According to AM05, BeZnTe₂ [No. 6] (Pm order with 58% unlike pairs) has an effective mass of electrons of 0.39 m₀.

According to DFT-PBEsol, Al₂TiO₅ [No. 58] (+3% biaxial strain in the (010) plane, other dimensions held) has an effective mass of electrons of 2.16 m₀.

According to DFT-r2SCAN, ordered ZrRhSb₀.₇₅As₀.₂₅ [No. 215] (remark: doubtful) has an effective mass of electrons of 2.00 m₀.

According to GLLB-SC, ordered Hg₀.₅Mg₀.₂₅Zn₀.₂₅Se [No. 40] has an effective mass of electrons of 0.06 m₀.

At the r2SCAN+D3(BJ) level, BiNS₂F₆ [No. 65] (remark: doubtful) shows an effective mass of electrons of 1.96 m₀.

At the DFT-r2SCAN level, Na₂O [No. 136] shows an effective mass of electrons of 0.34 m₀.

According to r2SCAN+rVV10, ordered Ba₀.₅Sr₀.₅TiO₃ [No. 123] (on the lattice of BaSrZr2O6) (remark: doubtful) has an effective mass of electrons of 0.72 m₀.

According to DFT-r2SCAN, KAgCdS₂ [No. 13] has an effective mass of electrons of 0.48 m₀.

According to DFT-HSE06, Al₂Te₃ [No. 109] has an effective mass of electrons of 0.36 m₀.

According to WC, La₂Sn₂O₇ pyrochlore (-2% uniaxial strain along [001]) has an effective mass of electrons of 0.32 m₀.

At the MS-B86bl level, ordered RuAsTe₀.₅Se₀.₅ [No. 2] (on the lattice of Fe2As2TeSe) shows an effective mass of electrons of 0.83 m₀.

At the DFT-r2SCAN level, Sb₂SeO₆ [No. 68] (remark: doubtful) shows an effective mass of electrons of 0.60 m₀.

At the DFT-PBEsol level, Cs₂Ca₂H₂Cl₃F [No. 63] shows an effective mass of electrons of 0.57 m₀.

At the DFT-PBEsol level, Mn2RuC6N6 [P-31m] (remark: doubtful) shows an effective mass of electrons of 1.83 m₀.

According to DFT-PBEsol, Mg₃Zn₃S₂Se₄ [No. 156] (at 4 GPa) has an effective mass of electrons of 0.16 m₀.

According to SG4, alpha-PbO (+2.25% shear strain between [100] and [001]) has an effective mass of electrons of 0.32 m₀.

At the DFT-PBEsol level, Ca4Bi2O [I4/mmm] (+4.5% biaxial strain in the (100) plane) shows an effective mass of electrons of 0.22 m₀.

At the vdW-DF2 level, ordered Mg₀.₅Hg₀.₅Te [No. 31] shows an effective mass of electrons of 0.06 m₀.

According to TASK, C₁₄H₈Se₂ [No. 14] (-1% biaxial strain in the (100) plane) has an effective mass of electrons of 2.43 m₀.

According to r2SCAN+rVV10, C₂₈H₂₄N₂O₄Se₄ [No. 2] (remark: doubtful) has an effective mass of electrons of 2.05 m₀.

At the DFT-PBEsol level, Ba₃Sc₄O₉ [No. 148] shows an effective mass of electrons of 0.84 m₀.

According to DFT-HSE06, Na₂CdBr₄ [No. 65] (-2.25% uniaxial strain along [001]) has an effective mass of electrons of 0.37 m₀.

At the DFT-r2SCAN level, double perovskite Ba₂YSbO₆ shows an effective mass of electrons of 0.43 m₀.

According to PBEsol+D3, ordered InGaTe₁.₅Se₁.₅ [No. 8] (remark: doubtful: the gap is so narrow that the bands may be inverted) has an effective mass of electrons of 0.09 m₀.

According to DFT-r2SCAN, pyrite-type GeN2 [Pa-3] (-1% uniaxial strain along [111]) (remark: doubtful) has an effective mass of electrons of 0.52 m₀.

According to AK13, Mg2SeTe [Cm] (Cm order) has an effective mass of electrons of 0.38 m₀.

According to DFT-r2SCAN, ordered MgSn₀.₅Si₀.₅N₂ [No. 82] has an effective mass of electrons of 0.27 m₀.

At the DFT-PBEsol level, Rb₂ZnH₄ [No. 139] shows an effective mass of electrons of 0.33 m₀.

At the DFT-HSE06 level, In2Al3AsP4 [R3m] (-0.8% biaxial strain in the (0001) plane) shows an effective mass of electrons of 0.34 m₀.

According to LDA (VWN), CaAt₂ [No. 164] (+3% biaxial strain in the (0001) plane, other dimensions held) has an effective mass of electrons of 0.21 m₀.

At the DFT (LDA) level, C₁₇H₁₅AsO₄ [No. 1] (remark: doubtful) shows an effective mass of electrons of 3.30 m₀.

At the HSE06+D3(BJ) level, C6Cl4O2 [P21/c] (at 3 GPa) (remark: doubtful) shows an effective mass of electrons of 2.47 m₀.